Simulation summary

formula  space group  case  method  remark  surface energy σ [J/m2]
calcium zinc phosphide CaZnP  C2/m, No. 12  (110) slab, slab thickness = 14.9 Å  BEEF-vdW  doubtful: it includes the strain energy of another functional's geometry  1.00
Cd3Zn2SSe4  R3m, No. 160  (11-20) slab, slab thickness = 8.3 Å  MACE-MPA-0+D3(BJ) (machine-learned potential)  -  0.46
Hf-Pt-Cu-Zn compound Hf3PtCu2Zn3  P-62m, No. 189  (10-10) slab, slab thickness = 17.7 Å  PBEsol  -  2.28
AgSbS  Pnma, No. 62  (100) slab, slab thickness = 18.5 Å  PET-MAD-S 1.6 (machine-learned potential)  -  0.24
Fe4PtNi3  R3m  (11-20) surface, 6.4 Å film  EAM (force field)  -  2.03
Nb4Au  C2/m  (100) surface, 6.7 Å film  LDA  doubtful: it includes the strain energy of another functional's geometry  3.55
yttrium scandium nitride YSc2N  R-3m, No. 166  (11-20) slab, slab thickness = 4.9 Å  r2SCAN+D3(BJ)+SOC  doubtful: it includes the strain energy of another functional's geometry  1.54
strontium copper germanide Sr2CuGe2  C2/m, No. 12  (001) slab, slab thickness = 9.9 Å  PBEsol  -  0.83
Ca-Au-Ag compound CaAu4Ag2  I4/mmm, No. 139  (101) slab, slab thickness = 4.3 Å  LDA  doubtful: it includes the strain energy of another functional's geometry  1.38
Hf4C2SiGe  P-6m2, No. 187  (11-20) slab, slab thickness = 4.9 Å  HSE06  doubtful: it includes the strain energy of another functional's geometry  2.39
Zr-Pd-Cu compound ZrPd2Cu  I4/mmm, No. 139  (100) slab, slab thickness = 5.9 Å  r2SCAN  -  2.07
Fe-Pd compound FePd4  I4/m, No. 87  (110) slab, slab thickness = 8.6 Å  PBEsol  -  2.07
Mg2SnSiAs4  I-4, No. 82  (100) slab, slab thickness = 12.0 Å  HSE06  -  0.81
ordered PbSe0.75Te0.25  Imm2, No. 44  (100) slab, slab thickness = 9.3 Å  HSE06  doubtful: it includes the strain energy of another functional's geometry  0.19
Ir-Rh compound Ir5Rh4  Immm, No. 71  (010) slab, slab thickness = 8.1 Å  r2SCAN+SOC  doubtful: it includes the strain energy of another functional's geometry  3.03
zinc rhenium fluoride ZnReF6  R-3, No. 148  (11-20) slab, slab thickness = 10.3 Å  PBEsol  -  0.65